Relaxed structures from a DFT study of an adatom of W on free-standing monolayer WSe2 (2H) under 2% biaxial compression

They can include metastable forms and reference structures, such as a clean host or a free molecule. Learned potentials proposed many of the starting structures, and made any amorphous part.

A slab (Se72W37, charge -1, net moment 5 μB), relaxed in HSE06:
109
Lattice="19.3288 0 0 -9.6644 16.7392 0 0 0 19" pbc="T T F"
Se -0.016 1.85 6.691
Se 3.218 1.864 6.684
Se 6.443 1.858 6.683
Se 9.664 1.858 6.683
Se 12.89 1.863 6.685
Se 16.124 1.85 6.692
Se -1.611 4.638 6.698
Se 1.612 4.644 6.684
Se 4.832 4.649 6.684
Se 11.276 4.649 6.684
Se 14.495 4.644 6.685
Se 8.054 4.651 6.678
Se -3.218 7.432 6.692
Se -0.004 7.432 6.691
Se 3.22 7.44 6.683
Se 6.445 7.438 6.678
Se 9.663 7.438 6.678
Se 12.888 7.441 6.684
Se -4.831 10.23 6.688
Se -1.611 10.231 6.685
Se 1.61 10.23 6.688
Se 4.83 10.23 6.683
Se 8.054 10.23 6.684
Se 11.277 10.23 6.683
Se -6.448 13.025 6.691
Se -3.22 13.018 6.685
Se -0.001 13.018 6.685
Se 3.226 13.026 6.691
Se 6.448 13.021 6.684
Se 9.659 13.02 6.684
Se -8.063 15.814 6.697
Se -4.841 15.81 6.691
Se -1.611 15.808 6.687
Se 1.619 15.81 6.691
Se 4.843 15.815 6.697
Se 8.054 15.828 6.691
W 3.216 0.009 8.376
W 6.442 -0.001 8.371
W 9.666 -0.001 8.371
W 12.892 0.009 8.376
W 16.119 0.006 8.397
W 19.318 0.006 8.397
W 1.604 2.785 8.364
W 4.836 2.79 8.368
W 8.054 2.793 8.368
W 11.272 2.789 8.369
W 14.504 2.785 8.364
W 17.718 2.777 8.398
W 0.005 5.569 8.376
W 3.223 5.582 8.368
W 6.446 5.581 8.366
W 9.662 5.581 8.366
W 12.884 5.582 8.369
W 16.102 5.569 8.377
W -4.831 8.368 8.371
W -1.611 8.374 8.374
W 1.609 8.368 8.371
W 4.835 8.367 8.367
W 8.054 8.366 8.366
W 11.272 8.367 8.368
W -6.443 11.161 8.371
W -3.219 11.16 8.373
W -0.002 11.16 8.373
W 3.222 11.161 8.371
W 6.441 11.156 8.368
W 9.666 11.156 8.368
W -4.829 13.947 8.374
W -1.61 13.947 8.373
W 1.608 13.947 8.374
W 4.843 13.95 8.375
W 11.264 13.949 8.376
W 8.054 13.958 8.364
Se -0.02 1.848 10.114
Se 16.128 1.848 10.114
Se 3.22 1.869 10.059
Se 6.443 1.861 10.055
Se 9.664 1.86 10.055
Se 12.888 1.868 10.059
Se 1.618 4.643 10.059
Se 14.489 4.643 10.059
Se -1.611 4.654 10.07
Se 4.834 4.651 10.05
Se 8.054 4.653 10.055
Se 11.273 4.65 10.051
Se -3.222 7.435 10.056
Se 0 7.435 10.056
Se 3.223 7.439 10.055
Se 6.446 7.437 10.055
Se 9.661 7.437 10.055
Se 12.885 7.439 10.055
Se -4.833 10.229 10.056
Se -1.61 10.232 10.063
Se 1.612 10.229 10.055
Se 4.833 10.228 10.055
Se 8.053 10.227 10.05
Se 11.274 10.228 10.055
Se -6.447 13.021 10.056
Se -3.219 13.018 10.062
Se -0.002 13.018 10.062
Se 3.226 13.021 10.056
Se 6.451 13.016 10.058
Se 9.656 13.016 10.059
Se -8.049 15.806 10.07
Se -4.836 15.812 10.056
Se -1.611 15.81 10.055
Se 1.615 15.812 10.056
Se 4.829 15.807 10.069
Se 8.054 15.833 10.113
W 17.719 0.933 12.322

A slab (Se72W37, charge -1, net moment 1 μB), relaxed in HSE06:
109
Lattice="19.3288 0 0 -9.6644 16.7392 0 0 0 19" pbc="T T F"
Se 9.669 1.862 7.147
Se 11.281 4.65 7.149
Se 8.057 4.651 7.146
Se 3.22 7.435 7.147
Se 6.447 7.442 7.147
Se 9.668 7.444 7.149
Se -1.614 10.228 7.149
Se 1.61 10.227 7.146
Se 4.836 10.234 7.148
Se -0.002 13.02 7.146
Se -1.616 15.81 7.148
Se 1.617 15.81 7.148
Se 3.22 1.859 7.189
Se 6.435 1.864 7.162
Se 12.903 1.862 7.167
Se 16.12 1.853 7.2
Se -1.601 4.615 7.196
Se 1.605 4.621 7.19
Se 4.832 4.64 7.162
Se 14.505 4.636 7.169
Se -3.218 7.433 7.152
Se -0.001 7.42 7.162
Se 12.887 7.44 7.152
Se -4.836 10.235 7.153
Se 8.064 10.243 7.167
Se 11.267 10.243 7.169
Se -6.468 13.045 7.196
Se -3.239 13.029 7.162
Se 3.234 13.026 7.158
Se 6.463 13.039 7.188
Se 9.665 13.033 7.199
Se -4.86 15.819 7.19
Se 4.86 15.816 7.188
Se 0.009 1.792 7.314
Se 8.113 15.843 7.315
Se -8.109 15.851 7.315
W 6.455 0.003 8.843
W 9.665 -0.001 8.83
W 12.877 -0.002 8.846
W 8.06 2.794 8.834
W 11.276 2.792 8.837
W -3.224 5.586 8.849
W 3.231 5.589 8.843
W 6.45 5.582 8.834
W 9.668 5.581 8.831
W 12.885 5.58 8.839
W -4.83 8.371 8.835
W -1.61 8.37 8.837
W 1.611 8.37 8.834
W 4.832 8.371 8.83
W 8.057 8.368 8.836
W 11.275 8.368 8.839
W -6.439 11.153 8.849
W -3.221 11.159 8.837
W -0.001 11.159 8.831
W 3.219 11.157 8.833
W 6.437 11.152 8.845
W -1.61 13.949 8.835
W 1.608 13.948 8.833
W 16.086 0.036 8.907
W 3.241 0.059 8.902
W 1.671 2.777 8.902
W 4.834 2.791 8.867
W 14.503 2.786 8.874
W 17.678 2.769 8.905
W 0.003 5.573 8.868
W 9.664 11.166 8.873
W 4.832 13.949 8.864
W 8.074 13.911 8.906
W 11.236 13.923 8.904
W -4.837 13.955 8.868
W 0.001 0.002 9.084
Se 6.464 1.864 10.531
Se 9.666 1.859 10.517
Se 12.871 1.859 10.534
Se 1.641 4.682 10.548
Se 4.846 4.666 10.531
Se 8.06 4.653 10.518
Se 11.273 4.652 10.521
Se 14.49 4.662 10.537
Se -3.222 7.45 10.527
Se 6.443 7.441 10.516
Se 9.665 7.436 10.52
Se 12.888 7.441 10.521
Se 0.002 7.45 10.529
Se 3.226 7.451 10.521
Se -4.824 10.224 10.527
Se -1.608 10.231 10.52
Se 1.608 10.23 10.517
Se 4.822 10.221 10.521
Se 8.045 10.216 10.534
Se 11.283 10.217 10.536
Se -3.212 13.016 10.529
Se -0.001 13.016 10.518
Se 3.208 13.011 10.527
Se -4.79 15.82 10.549
Se -1.599 15.807 10.522
Se 1.599 15.805 10.522
Se 3.252 1.877 10.613
Se 16.09 1.867 10.613
Se -1.63 4.674 10.55
Se -6.432 12.99 10.55
Se 6.419 12.981 10.552
Se 9.662 12.999 10.613
Se 4.788 15.807 10.552
Se 0.027 2.096 10.817
Se -7.837 15.714 10.817
Se 7.844 15.687 10.777
W -0.002 0 11.854

A slab (Se72W37, charge -2, net moment 4 μB), relaxed in r2SCAN+rVV10:
109
Lattice="19.3992 0 0 -9.6996 16.8002 0 0 0 19" pbc="T T F"
Se 9.699 1.872 7.042
Se 8.082 4.673 7.044
Se 11.316 4.673 7.043
Se 0.001 13.064 7.048
Se -1.62 15.866 7.043
Se 1.621 15.865 7.042
Se 3.23 1.869 7.068
Se 6.455 1.872 7.056
Se 12.943 1.872 7.053
Se 16.166 1.871 7.057
Se -1.607 4.633 7.089
Se 1.61 4.629 7.093
Se 4.845 4.662 7.064
Se 14.554 4.662 7.059
Se 0.001 7.449 7.063
Se -3.229 7.463 7.054
Se 3.23 7.462 7.058
Se 6.467 7.474 7.056
Se 9.699 7.478 7.056
Se 12.932 7.474 7.053
Se -4.855 10.274 7.062
Se -1.617 10.264 7.052
Se 1.619 10.264 7.054
Se 4.856 10.274 7.065
Se 8.092 10.285 7.08
Se 11.307 10.285 7.079
Se -6.492 13.09 7.099
Se -3.246 13.071 7.058
Se 3.249 13.071 7.06
Se 6.495 13.09 7.102
Se 9.7 13.096 7.12
Se -4.877 15.875 7.082
Se 4.878 15.874 7.081
Se 0 1.8 7.173
Se -8.132 15.895 7.184
Se 8.135 15.896 7.181
W 6.478 0.003 8.74
W 9.7 0.001 8.728
W 12.922 0.004 8.738
W 8.085 2.808 8.733
W 11.314 2.808 8.732
W -3.237 5.604 8.747
W 6.472 5.603 8.742
W 9.7 5.602 8.736
W 12.927 5.603 8.738
W -4.846 8.399 8.743
W -1.614 8.401 8.745
W 1.615 8.401 8.747
W 4.847 8.4 8.746
W 11.317 8.401 8.749
W -3.227 11.201 8.745
W 0.001 11.198 8.74
W 3.229 11.202 8.748
W -1.615 14 8.736
W 1.617 14 8.737
W 3.241 0.053 8.783
W 16.163 0.063 8.776
W 1.657 2.757 8.792
W 4.846 2.799 8.761
W 14.554 2.798 8.756
W 17.734 2.758 8.784
W 0.001 5.591 8.768
W 3.237 5.604 8.752
W 8.082 8.401 8.751
W -6.462 11.199 8.763
W 6.464 11.199 8.766
W 9.7 11.21 8.784
W -4.849 14.001 8.769
W 4.852 14.001 8.769
W 8.093 13.999 8.829
W 11.311 13.995 8.828
W -9.699 16.798 8.941
Se 6.48 1.871 10.431
Se 9.701 1.869 10.418
Se 12.921 1.871 10.428
Se -1.633 4.667 10.444
Se 1.631 4.667 10.449
Se 4.858 4.673 10.438
Se 8.088 4.668 10.428
Se 11.313 4.668 10.426
Se 14.541 4.673 10.434
Se -3.231 7.469 10.435
Se 0 7.468 10.442
Se 3.231 7.47 10.438
Se 6.465 7.465 10.435
Se 9.7 7.462 10.433
Se 12.935 7.465 10.432
Se -4.837 10.259 10.437
Se -1.612 10.267 10.434
Se 1.612 10.268 10.435
Se 4.838 10.26 10.441
Se -3.219 13.066 10.439
Se 0.001 13.068 10.425
Se 3.221 13.068 10.44
Se -4.819 15.879 10.445
Se -1.606 15.868 10.424
Se 1.609 15.869 10.423
Se 4.825 15.884 10.439
Se 3.259 1.878 10.513
Se 16.14 1.88 10.512
Se 8.079 10.257 10.455
Se 11.322 10.257 10.453
Se -6.435 13.042 10.474
Se 6.439 13.045 10.475
Se 9.7 13.057 10.522
Se -0.009 1.995 10.715
Se -7.914 15.792 10.659
Se 7.926 15.807 10.659
W 9.706 16.761 11.958

A slab (Se72W37, charge -2, net moment 2 μB), relaxed in r2SCAN+rVV10:
109
Lattice="19.3992 0 0 -9.6996 16.8002 0 0 0 19" pbc="T T F"
Se 3.231 1.864 7.092
Se 6.456 1.868 7.083
Se 9.698 1.867 7.069
Se 12.941 1.869 7.081
Se 16.163 1.868 7.087
Se -1.61 4.63 7.11
Se 1.61 4.627 7.113
Se 4.846 4.656 7.084
Se 8.081 4.668 7.068
Se 11.316 4.669 7.067
Se 14.552 4.658 7.082
Se 0.001 7.444 7.085
Se -3.229 7.462 7.073
Se 3.23 7.461 7.074
Se 6.467 7.47 7.073
Se 9.699 7.474 7.069
Se 12.932 7.471 7.072
Se -4.851 10.274 7.074
Se -1.616 10.264 7.074
Se 1.618 10.264 7.074
Se 4.853 10.274 7.074
Se 8.092 10.283 7.088
Se 11.309 10.283 7.088
Se -6.492 13.094 7.113
Se -3.246 13.074 7.082
Se 0.001 13.065 7.072
Se 3.248 13.074 7.083
Se 6.495 13.095 7.113
Se 9.7 13.081 7.102
Se -4.878 15.874 7.107
Se -1.622 15.865 7.072
Se 1.622 15.865 7.072
Se 4.878 15.875 7.103
Se -0.002 1.796 7.21
Se -8.14 15.91 7.211
Se 8.142 15.914 7.215
W 6.474 0.001 8.768
W 12.926 0.002 8.766
W 3.24 0.056 8.814
W 16.156 0.064 8.808
W 1.671 2.752 8.81
W 4.844 2.794 8.787
W 8.085 2.804 8.759
W 11.312 2.805 8.759
W 14.553 2.797 8.784
W 17.721 2.754 8.806
W 0 5.585 8.789
W 3.239 5.604 8.769
W 6.471 5.602 8.761
W 9.699 5.603 8.756
W 12.927 5.602 8.76
W 16.159 5.604 8.767
W -4.847 8.402 8.759
W -1.615 8.398 8.764
W 1.616 8.398 8.765
W 4.848 8.402 8.76
W 8.085 8.401 8.763
W 11.314 8.401 8.762
W -6.461 11.196 8.771
W -3.231 11.2 8.764
W 0.001 11.199 8.761
W 3.232 11.2 8.764
W 6.463 11.198 8.772
W 9.701 11.215 8.791
W -4.853 14.004 8.789
W -1.615 13.997 8.763
W 1.616 13.998 8.762
W 4.856 14.006 8.788
W 8.131 13.987 8.817
W 11.272 13.987 8.818
W 0 16.798 8.757
W 0.007 0.005 8.992
Se 9.699 1.867 10.446
Se 8.087 4.67 10.448
Se 11.312 4.67 10.447
Se 6.467 7.468 10.449
Se 9.7 7.466 10.45
Se 12.932 7.468 10.448
Se 3.255 1.874 10.543
Se 6.479 1.869 10.458
Se 12.919 1.87 10.456
Se 16.141 1.877 10.541
Se -1.64 4.669 10.464
Se 1.638 4.668 10.465
Se 4.858 4.674 10.458
Se 14.539 4.676 10.457
Se -3.234 7.47 10.453
Se 0 7.466 10.459
Se 3.235 7.471 10.454
Se -4.843 10.263 10.455
Se -1.614 10.266 10.452
Se 1.616 10.266 10.452
Se 4.845 10.264 10.455
Se 8.08 10.262 10.461
Se 11.321 10.261 10.461
Se -6.461 13.048 10.472
Se -3.226 13.063 10.46
Se 0.001 13.064 10.452
Se 3.228 13.065 10.459
Se 6.464 13.051 10.471
Se 9.7 13.055 10.542
Se -4.823 15.875 10.471
Se -1.609 15.865 10.451
Se 1.611 15.865 10.45
Se 4.826 15.878 10.469
Se -7.917 15.792 10.724
Se 7.924 15.802 10.728
Se -0.005 2.035 10.772
W -9.689 16.788 11.933

A slab (Se72W37, charge -2, net moment 6 μB), relaxed in r2SCAN+rVV10:
109
Lattice="19.3992 0 0 -9.6996 16.8002 0 0 0 19" pbc="T T F"
Se -0.011 1.862 6.719
Se 3.219 1.869 6.748
Se 6.46 1.867 6.745
Se 9.697 1.864 6.745
Se 12.935 1.864 6.748
Se 1.611 4.655 6.748
Se 4.849 4.667 6.738
Se 8.078 4.669 6.737
Se 11.312 4.67 6.744
Se 14.544 4.663 6.746
Se 3.228 7.463 6.745
Se 6.465 7.463 6.737
Se 9.698 7.467 6.724
Se 12.928 7.465 6.741
Se -4.849 10.268 6.741
Se -1.621 10.269 6.743
Se 1.61 10.271 6.748
Se 4.845 10.268 6.745
Se 8.082 10.263 6.744
Se 11.312 10.265 6.741
Se -3.234 13.064 6.743
Se -0.001 13.067 6.732
Se 6.464 13.072 6.747
Se 9.693 13.066 6.745
Se -1.617 15.861 6.748
Se 16.176 1.86 6.761
Se -1.616 4.648 6.76
Se -3.234 7.461 6.753
Se -0.005 7.457 6.751
Se -6.473 13.071 6.754
Se 3.231 13.071 6.751
Se -8.1 15.879 6.759
Se -4.862 15.869 6.751
Se 1.619 15.865 6.752
Se 4.861 15.874 6.752
Se 8.081 15.881 6.761
W 3.224 0.007 8.441
W 6.46 -0.002 8.435
W 9.698 0 8.436
W 1.585 2.783 8.433
W 4.847 2.81 8.434
W 8.081 2.803 8.431
W 11.31 2.8 8.434
W 14.544 2.804 8.433
W 0.001 5.591 8.442
W 3.24 5.594 8.434
W 6.465 5.6 8.43
W 9.691 5.616 8.43
W 12.928 5.603 8.433
W 16.156 5.588 8.442
W -1.615 8.403 8.438
W 1.61 8.398 8.435
W 4.851 8.399 8.431
W 8.091 8.386 8.43
W 11.303 8.393 8.431
W 14.543 8.407 8.435
W -3.235 11.2 8.436
W -0.008 11.216 8.437
W 3.23 11.2 8.436
W 6.461 11.198 8.433
W 9.699 11.197 8.433
W 12.935 11.193 8.435
W -4.847 14.002 8.438
W -1.608 13.986 8.437
W 1.602 13.993 8.439
W 4.852 14.012 8.443
W 8.083 13.995 8.433
W 11.299 14 8.441
W 3.244 16.798 8.443
W -0.011 0.044 8.46
W 16.167 0.002 8.463
W -1.585 2.769 8.46
Se 3.226 1.872 10.129
Se 6.461 1.869 10.122
Se 9.695 1.867 10.123
Se 12.929 1.869 10.129
Se -1.616 4.662 10.137
Se 1.617 4.659 10.129
Se 4.853 4.669 10.126
Se 8.078 4.671 10.124
Se 11.308 4.673 10.12
Se 14.537 4.666 10.129
Se -3.238 7.466 10.123
Se -0.002 7.461 10.126
Se 3.232 7.463 10.122
Se 6.467 7.462 10.124
Se 9.696 7.466 10.135
Se 12.924 7.466 10.125
Se -4.85 10.267 10.129
Se -1.621 10.27 10.131
Se 1.611 10.27 10.124
Se 4.847 10.264 10.122
Se 8.082 10.259 10.119
Se 11.31 10.262 10.124
Se -6.471 13.066 10.122
Se -3.233 13.063 10.132
Se -0.003 13.066 10.144
Se 3.229 13.065 10.128
Se 6.466 13.064 10.129
Se 9.692 13.058 10.129
Se -8.088 15.871 10.137
Se -4.857 15.87 10.126
Se -1.618 15.863 10.123
Se 1.612 15.866 10.127
Se -0.019 1.857 10.219
Se 16.175 1.861 10.178
Se 4.848 15.867 10.151
Se 8.082 15.88 10.177
W 17.742 0.915 12.281

A slab (Se72W37, charge -2, net moment 4 μB), relaxed in HSE06:
109
Lattice="19.3288 0 0 -9.6644 16.7392 0 0 0 19" pbc="T T F"
Se -0.015 1.857 6.673
Se 3.215 1.864 6.673
Se 6.442 1.857 6.667
Se 9.665 1.859 6.667
Se 12.894 1.862 6.67
Se 16.124 1.851 6.683
Se -1.605 4.631 6.673
Se 1.604 4.639 6.664
Se 8.057 4.647 6.656
Se 11.273 4.647 6.668
Se 14.499 4.644 6.673
Se 4.832 4.652 6.671
Se -3.218 7.43 6.676
Se -0.003 7.431 6.676
Se 3.222 7.439 6.665
Se 6.445 7.44 6.662
Se 9.663 7.446 6.655
Se 12.887 7.44 6.668
Se -4.83 10.233 6.673
Se -1.608 10.227 6.662
Se 1.606 10.228 6.671
Se 4.833 10.233 6.669
Se 8.06 10.227 6.656
Se 11.269 10.227 6.659
Se -6.447 13.025 6.674
Se -3.22 13.02 6.669
Se -0.001 13.026 6.663
Se 3.227 13.026 6.677
Se 6.449 13.022 6.672
Se 9.657 13.024 6.673
Se -8.069 15.814 6.685
Se -4.839 15.813 6.677
Se -1.604 15.804 6.658
Se 1.612 15.807 6.669
Se 4.845 15.819 6.688
Se 8.057 15.824 6.673
W 6.457 5.579 8.349
W 9.657 5.585 8.349
W 8.057 8.373 8.349
W 3.211 0.009 8.362
W 12.881 0.008 8.362
W 16.133 0.002 8.386
W 19.31 0.01 8.385
W -1.606 2.782 8.385
W 1.602 2.786 8.354
W 4.833 2.79 8.353
W 8.052 2.793 8.35
W 11.277 2.785 8.353
W 14.503 2.786 8.354
W -3.211 5.563 8.362
W 0 5.563 8.362
W 3.213 5.581 8.353
W 12.88 5.582 8.352
W -4.833 8.369 8.354
W -1.611 8.373 8.357
W 1.615 8.364 8.354
W 4.835 8.368 8.35
W 11.272 8.37 8.35
W 9.662 11.15 8.353
W -3.207 11.158 8.355
W -0.007 11.164 8.355
W 3.217 11.161 8.354
W 6.457 11.151 8.353
W 12.875 11.159 8.354
W -4.829 13.948 8.357
W 1.607 13.949 8.358
W 4.841 13.95 8.362
W 11.27 13.945 8.362
W -1.608 13.954 8.356
W 8.052 13.961 8.354
W -3.206 16.733 8.354
W -0.004 16.732 8.355
Se 3.221 1.868 10.044
Se 6.444 1.86 10.038
Se 9.663 1.862 10.038
Se 12.887 1.867 10.047
Se 8.057 4.65 10.043
Se 11.268 4.649 10.034
Se 14.491 4.648 10.044
Se 4.836 4.654 10.031
Se -3.222 7.436 10.039
Se 0.001 7.437 10.04
Se 3.225 7.439 10.04
Se 6.447 7.439 10.036
Se 9.662 7.445 10.043
Se 12.884 7.44 10.037
Se -4.832 10.232 10.035
Se -1.608 10.228 10.05
Se 1.607 10.227 10.038
Se 4.835 10.23 10.036
Se 8.06 10.222 10.046
Se 11.268 10.224 10.046
Se -6.443 13.019 10.042
Se -3.218 13.019 10.043
Se 3.223 13.02 10.04
Se 6.45 13.014 10.045
Se 9.657 13.016 10.044
Se -4.832 15.813 10.038
Se 1.605 15.807 10.048
Se 16.126 1.85 10.098
Se -0.02 1.856 10.108
Se -1.605 4.649 10.069
Se 1.611 4.642 10.052
Se -0.002 13.025 10.05
Se -8.054 15.805 10.056
Se -1.605 15.806 10.051
Se 4.829 15.81 10.054
Se 8.057 15.829 10.109
W 17.732 0.949 12.345

A slab (Se72W37), relaxed in r2SCAN+rVV10:
109
Lattice="19.3992 0 0 -9.6996 16.8002 0 0 0 19" pbc="T T F"
Se 0.011 1.95 6.686
Se -6.388 13.033 6.686
Se 9.664 13.044 6.737
Se -8.121 15.844 6.678
Se 8.046 15.847 6.736
Se 3.22 1.804 6.82
Se 6.448 1.855 6.829
Se 9.68 1.86 6.833
Se 12.915 1.861 6.816
Se 16.15 1.864 6.776
Se 4.844 4.645 6.824
Se -1.619 4.692 6.773
Se 1.634 4.684 6.787
Se 8.068 4.652 6.833
Se 11.298 4.656 6.818
Se 14.538 4.665 6.794
Se -3.227 7.47 6.787
Se 0.015 7.482 6.794
Se 3.248 7.472 6.819
Se 6.465 7.456 6.832
Se 9.686 7.453 6.816
Se 12.927 7.457 6.794
Se -4.829 10.251 6.773
Se -1.595 10.272 6.794
Se 1.635 10.277 6.819
Se 4.862 10.269 6.831
Se 8.092 10.26 6.823
Se 11.306 10.253 6.776
Se -3.21 13.072 6.788
Se 0.013 13.076 6.819
Se 3.242 13.075 6.831
Se 6.465 13.066 6.822
Se -4.91 15.886 6.82
Se -1.638 15.872 6.824
Se 1.607 15.871 6.832
Se 4.848 15.877 6.823
W -0.03 0.052 8.341
W -8.052 13.947 8.341
W -1.615 2.806 8.437
W -6.46 11.198 8.437
W 12.932 0.004 8.514
W 16.203 0.014 8.473
W 1.608 2.798 8.454
W 4.822 2.769 8.508
W 8.063 2.788 8.523
W 11.307 2.795 8.513
W 14.547 2.8 8.485
W -3.234 5.603 8.474
W 0.004 5.607 8.47
W 3.233 5.598 8.501
W 6.454 5.586 8.521
W 9.692 5.593 8.513
W 12.927 5.596 8.49
W -4.847 8.397 8.474
W -1.61 8.403 8.481
W 1.624 8.404 8.5
W 4.857 8.401 8.518
W 8.087 8.396 8.514
W 11.315 8.398 8.485
W -3.224 11.199 8.471
W 0.008 11.203 8.5
W 3.246 11.207 8.517
W 6.483 11.208 8.515
W 9.731 11.224 8.473
W -4.855 13.993 8.454
W -1.618 14 8.501
W 1.622 14.004 8.518
W 4.866 14.01 8.515
W 8.103 14.011 8.481
W -6.63 16.705 8.507
W -3.273 16.791 8.508
W -0.018 16.795 8.521
Se 0.005 1.86 10.116
Se -1.611 4.657 10.149
Se -4.854 10.276 10.149
Se -6.469 13.074 10.116
Se 3.161 1.789 10.168
Se 6.429 1.844 10.207
Se 9.688 1.862 10.208
Se 12.94 1.874 10.194
Se 16.189 1.885 10.155
Se 4.824 4.638 10.2
Se 1.606 4.652 10.163
Se 8.073 4.658 10.208
Se 11.318 4.667 10.195
Se 14.556 4.669 10.171
Se -3.231 7.467 10.165
Se -0.002 7.463 10.174
Se 3.231 7.462 10.196
Se 6.469 7.461 10.206
Se 9.711 7.468 10.194
Se 12.939 7.47 10.171
Se -1.621 10.266 10.174
Se 1.619 10.268 10.194
Se 4.865 10.272 10.205
Se 8.121 10.284 10.185
Se 11.344 10.276 10.155
Se -3.251 13.063 10.164
Se -0.005 13.066 10.196
Se 3.246 13.076 10.205
Se 6.49 13.08 10.193
Se 9.729 13.127 10.227
Se -4.953 15.842 10.168
Se -1.654 15.858 10.2
Se 1.613 15.871 10.206
Se 4.884 15.89 10.185
Se 8.15 15.861 10.226
W -8.689 15.516 10.303
Se -7.752 16.057 12.322

A slab (Se72W37), relaxed in HSE06:
109
Lattice="19.3288 0 0 -9.6644 16.7392 0 0 0 19" pbc="T T F"
Se 0.011 1.942 6.682
Se -6.366 12.987 6.682
Se 9.63 12.996 6.731
Se -8.091 15.787 6.68
Se 8.016 15.791 6.731
Se 3.208 1.795 6.815
Se 6.425 1.849 6.821
Se 9.645 1.854 6.824
Se 12.868 1.854 6.806
Se 16.091 1.857 6.768
Se 4.827 4.626 6.816
Se 8.039 4.635 6.824
Se 11.257 4.639 6.807
Se 14.485 4.648 6.783
Se -1.613 4.675 6.763
Se 1.628 4.667 6.778
Se -3.215 7.443 6.775
Se 3.237 7.445 6.809
Se 6.442 7.428 6.822
Se 9.651 7.426 6.806
Se 12.88 7.43 6.783
Se 0.016 7.455 6.783
Se -4.81 10.214 6.762
Se -1.589 10.235 6.783
Se 1.63 10.24 6.808
Se 4.845 10.233 6.821
Se 8.063 10.223 6.814
Se 11.265 10.216 6.767
Se -3.198 13.025 6.778
Se 0.013 13.029 6.809
Se 3.231 13.029 6.821
Se 6.444 13.02 6.815
Se -4.894 15.829 6.814
Se -1.633 15.816 6.816
Se 1.601 15.814 6.822
Se 4.832 15.82 6.815
W 19.297 0.052 8.336
W -8.024 13.895 8.336
W -1.612 2.799 8.425
W 1.602 2.791 8.444
W -6.435 11.153 8.424
W -4.835 13.941 8.443
W 12.885 0.005 8.501
W 16.143 0.016 8.462
W 4.805 2.759 8.498
W 8.034 2.778 8.511
W 11.266 2.786 8.499
W 14.494 2.79 8.471
W -3.222 5.583 8.459
W 0.003 5.588 8.457
W 3.221 5.579 8.488
W 6.431 5.566 8.508
W 9.657 5.573 8.499
W 12.88 5.576 8.476
W -4.829 8.366 8.459
W -1.605 8.373 8.466
W 1.618 8.374 8.486
W 4.839 8.371 8.504
W 8.058 8.365 8.501
W 11.275 8.367 8.471
W -3.212 11.158 8.456
W 0.008 11.163 8.486
W 3.235 11.167 8.503
W 6.46 11.168 8.503
W 9.697 11.182 8.462
W -1.611 13.949 8.488
W 1.616 13.954 8.504
W 4.848 13.96 8.503
W 8.076 13.962 8.472
W -6.603 16.646 8.5
W -3.262 16.731 8.498
W -0.017 16.735 8.508
Se 0.003 1.859 10.101
Se 16.129 1.881 10.14
Se -1.606 4.643 10.132
Se 1.599 4.638 10.147
Se -3.22 7.44 10.146
Se -4.835 10.236 10.132
Se 11.305 10.237 10.14
Se -6.442 13.021 10.101
Se -3.237 13.014 10.147
Se 3.148 1.786 10.155
Se 6.407 1.839 10.192
Se 9.654 1.856 10.192
Se 12.893 1.869 10.177
Se 4.807 4.623 10.183
Se 8.045 4.642 10.192
Se 11.278 4.651 10.177
Se 14.503 4.654 10.153
Se -0.003 7.437 10.156
Se 3.219 7.436 10.178
Se 6.445 7.434 10.189
Se 9.676 7.441 10.177
Se 12.893 7.442 10.152
Se -1.614 10.228 10.156
Se 1.613 10.231 10.177
Se 4.847 10.235 10.189
Se 8.091 10.245 10.17
Se -0.004 13.018 10.178
Se 3.233 13.029 10.189
Se 6.466 13.032 10.177
Se 9.692 13.076 10.213
Se -4.933 15.781 10.155
Se -1.647 15.8 10.183
Se 1.607 15.813 10.189
Se 4.865 15.833 10.17
Se 8.117 15.804 10.213
W -8.655 15.461 10.302
Se -7.728 15.995 12.32
